Simulation summary

Within DFT-r2SCAN, Mn solute at the fcc Cu Σ3 (111)[1-10] STGB (coherent twin) (substitutional (Cu replaced), solute loading 1.51 atoms per nm²) (remark: the solute's site lies off the boundary plane) is found to have a minimum Mn-Cu internuclear distance of 2.55 Å, a Bader partial charge on the Mn solute of 0.70 e, a Δδn (normal expansion, relative to clean GB) of 0.03 Å and a Mn solute magnetic moment of 3.87 μ_B.